Simulation summary

At the DFT-LDA level, the (100) surface of Pd3Pt4Ir (I4/mmm, no. 139) (t_film = 3.9 Å) (remark: doubtful: it includes the strain energy of another functional's geometry) shows a surface energy of 2.6 J/m².